Calculated properties

| Compound | Case | Functional | Remark | Passivation reaction energy Er w.r.t. H2 molecules, with the Fermi energy at the centre of the 4H-SiC band gap (negative values exothermic) [eV] |
|---|---|---|---|---|
| Si vacancy with added 4 H near the interface of SiO2 on 4H-SiC(11-20) | site 2.3 Å into 4H-SiC from slab interface 1 | HISS | one site in one model; the defect moves or rebonds away from this site; its rebonding leaves an atom further out short of a bond; not checked against measurements | -5.93 |